Computed values

We ran LDA on Cd<sub>2</sub>OS(0 1 0) (Cm) (film 7.7 angstroms in thickness) (remark: doubtful: it includes the strain energy of another functional's geometry) and found that its E<sub>surf</sub> is 0.62 J/m².

When InAuNi<sub>2</sub>(1 0 0) (I-4m2) (film 5.7 angstroms in thickness) is calculated with HSE06 (remark: doubtful: it includes the strain energy of another functional's geometry), the E<sub>surf</sub> is 1.46 J/m².